Calculated properties

Q: What does HSE06 with spin–orbit coupling give for electrons in the conduction band of spinel AgIn$_5$S$_8$?
A: The thermopower at 900 K for a doping level of 1e+18 cm⁻³ is -370 μV/K, the thermopower at 900 K for a doping level of 1e+19 cm⁻³ is -197 μV/K and the thermopower at 900 K for a doping level of 1e+20 cm⁻³ is -67 μV/K.

Q: What does r2SCAN with spin–orbit coupling give for electrons in TiNb(PO4)3 (R3c) (remark: The electrons are so heavy that they may hop rather than move in bands, which the calculation assumes)?
A: The thermopower at 900 K for a doping level of 1e+18 cm⁻³ is -845 μV/K, the thermopower at 900 K for a doping level of 1e+19 cm⁻³ is -647 μV/K, the thermopower at 900 K for a doping level of 1e+20 cm⁻³ is -449 μV/K and the thermopower at 900 K for a doping level of 1e+21 cm⁻³ is -251 μV/K.